We ran r²SCAN on Mg2GeS2Cl2 (P21/m) and found that its computed minimum vertical gap between the valence and conduction bands is 1.53 eV.

When Co2Ge2NbSi2Y (#51) is calculated with r²SCAN, the net transport spin polarization along the majority-spin direction is 0.0 %, the ωp,min over all directions is 1.96 eV, the maximum directional plasma frequency ωp,max is 4.04 eV, the bulk resistivity times mean free path, ρ0λ is 19.6 10⁻¹⁶ Ω m², the resistivity times electron mean free path along the axis where the product is smallest is 14.8 10⁻¹⁶ Ω m² and the resistivity–mean free path product along the least favorable axis is 56.8 10⁻¹⁶ Ω m².

We ran r²SCAN on TlC2O2 (C2/m) and found that its ρ is 5.32 g cm⁻³ and its cohesive energy is 5.26 eV per atom.

When Tl2LaICl4 (P4/mmm) is calculated with GGA-PBEsol, the high-frequency dielectric constant ε∞ is 5.04, the lowest optical phonon frequency at Γ is 15 cm^-1 and the highest Γ-point phonon frequency including LO–TO splitting is 240 cm^-1.

We ran r²SCAN on La2YBi3Te2 (I4/mmm) and found that its atomic volume is 33.1 Å³ per atom.

When AsCuNSr (#129) is calculated with r²SCAN, the bulk resistivity at room temperature is 19.2 micro-ohm cm.

When LiMgBS3 (P6322) is calculated with r²SCAN, the magnetic moment is 0.00 μB/atom.

When Lu4Nb2O11 (#155) is calculated with r²SCAN, the static εr is 12.0.